## gaseous GaF2(NH2), name: amidodifluorogallium
binary-encounter-Bethe (BEB) theory on G0W0 levels//ωB97X-D3(BJ) results
remark: not checked against measurements
electron-impact ionization rate coefficient (Maxwellian electrons, kT = 2 eV): 6.9e-17 m³/s
electron-impact ionization rate coefficient (Maxwellian electrons, kT = 3 eV): 7.4e-16 m³/s
electron-impact ionization rate coefficient (Maxwellian electrons, kT = 5 eV): 6.1e-15 m³/s
electron-impact ionization rate coefficient (Maxwellian electrons, kT = 10 eV): 3.9e-14 m³/s

## gaseous Hf(NEt2)3, name: tris(diethylamido)hafnium
binary-encounter-Bethe (BEB) theory on G0W0 levels//ωB97X-D3(BJ) results
remark: not checked against measurements
electron-impact ionization rate coefficient (Maxwellian electrons, kT = 2 eV): 3.7e-15 m³/s
electron-impact ionization rate coefficient (Maxwellian electrons, kT = 3 eV): 1.8e-14 m³/s
electron-impact ionization rate coefficient (Maxwellian electrons, kT = 5 eV): 8.6e-14 m³/s
electron-impact ionization rate coefficient (Maxwellian electrons, kT = 10 eV): 3.8e-13 m³/s

## gaseous SnCp(OH), name: (cyclopentadienyl)(hydroxo)tin
binary-encounter-Bethe (BEB) theory on G0W0 levels//ωB97X-D3(BJ) results
remark: not checked against measurements
electron-impact ionization rate coefficient (Maxwellian electrons, kT = 2 eV): 8.9e-16 m³/s
electron-impact ionization rate coefficient (Maxwellian electrons, kT = 3 eV): 5.8e-15 m³/s
electron-impact ionization rate coefficient (Maxwellian electrons, kT = 5 eV): 3.2e-14 m³/s
electron-impact ionization rate coefficient (Maxwellian electrons, kT = 10 eV): 1.4e-13 m³/s

## gaseous Zn(Me-amd), name: (N,N'-dimethylacetamidinato)zinc
binary-encounter-Bethe (BEB) theory on G0W0 levels//ωB97X-D3(BJ) results
remark: not checked against measurements
electron-impact ionization rate coefficient (Maxwellian electrons, kT = 2 eV): 1.2e-15 m³/s
electron-impact ionization rate coefficient (Maxwellian electrons, kT = 3 eV): 6.3e-15 m³/s
electron-impact ionization rate coefficient (Maxwellian electrons, kT = 5 eV): 3.1e-14 m³/s
electron-impact ionization rate coefficient (Maxwellian electrons, kT = 10 eV): 1.4e-13 m³/s